DFT results

In5As3P2 [R3m]; r²SCAN+rVV10; volume: 27 Å³ per atom